Computed values

otherwise hydrogen-covered silicon (110) face, band of the umbrella of SiH3 bonded to Si (one mode per cell) at the reacting site after the step SiH4(g) → SiH3* + H* (at two bonded surface atoms (bare Si and bare Si)), 1.3 nm² cell
functional: GGA-PBEsol
remark: the product may have lower forms
harmonic wavenumber: 806 cm-1

α-cristobalite SiO2(101) with 4.9 single silanols per nm², gain peak (mostly the O-H stretch of hydrogen-bonded OH bonded to Si) in the infrared difference spectrum (after less before, reacting groups only, field normal to the surface, 20 cm-1 line width) of the step O-MoCl4* + H2O → O-MoCl3(OH)* + HCl (earlier: MoCl5 binds at O-H and loses Cl as HCl), 1.6 nm² cell
functional: r2SCAN+rVV10
remark: such values missed their lab check in r2SCAN+rVV10; the product may have lower forms
harmonic wavenumber: 3653 cm-1

monoclinic hafnium(IV) oxide, Sn–N defect pair (Sn_Hf–N_i), charge +2, C1 symmetry, local vibrational mode: the 2nd highest of 2, an asymmetric O-N-O stretch
functional: r²SCAN
remark: its lab check passed, but had no case like this
harmonic wavenumber: 926 cm-1
harmonic wavenumber (¹⁵N in place of ¹⁴N at the defect's N): 906 cm-1

β-Si3N4(0001) with 6.0 NH2/nm² and 6.0 NH/nm², band of the rock of CH3 bonded to Si (the highest in wavenumber of 3 such; 2 modes per cell) at the reacting site after the step N-H* + SiMe3Cl → N-SiMe2Cl* + CH4, 1.5 nm² cell
functional: GGA-PBEsol
remark: such values missed their lab check in r2SCAN+rVV10; the product may have lower forms
harmonic wavenumber (intensity-weighted mean): 816 cm-1